First-principles data

compound	space group	functional	volume [Å³ per atom]
chalcopyrite CuGaTe2	I-42d	DFT (PBEsol)	26.8